DFT results

ordered CuGa0.5Al0.5O2 [C2/m, #12] by DFT-r2SCAN (remark: doubtful: it includes the strain energy of another functional's geometry) => energy of formation -1.9 eV per atom
Pt6GeSi2 [P-6, #174] by revPBE (remark: doubtful: it includes the strain energy of another functional's geometry) => energy of formation -0.5 eV per atom
titanium monophosphide (TiP) [P63/mmc, #194] by RPBE => energy of formation -1.2 eV per atom [experiment: formation enthalpy = -283 kJ/mol (hexagonal, 298 K)]
RhFe6Dy4Ge6 [Im-3m, #229] by DFT-PBE => energy of formation -0.5 eV per atom
Pb5Si3C4 [Pm, #6] by PBE+rVV10L (remark: doubtful: it includes the strain energy of another functional's geometry) => energy of formation 0.9 eV per atom
Ni3CuBi2 [P-6m2] by AM05 => energy of formation 0.3 eV per atom
GaB3N2P2 [Pmm2, #25] by DFT-r2SCAN (remark: doubtful: it includes the strain energy of another functional's geometry) => energy of formation -0.1 eV per atom
BiTe3 [R3m] by DFT-PBEsol => energy of formation 0.0 eV per atom
ordered Hg0.5Mg0.5S [P3m1, #156] by DFT-PBEsol => energy of formation -0.8 eV per atom
AgCd2CCl [Imma], Ima2 order by DFT-r2SCAN => energy of formation 0.2 eV per atom
SnTiBa2O6 [P4/mmm, #123] by DFT-PBEsol => energy of formation -2.8 eV per atom
Sn6Re6Lu [P6/mmm, #191] by DFT-PBEsol => energy of formation 0.2 eV per atom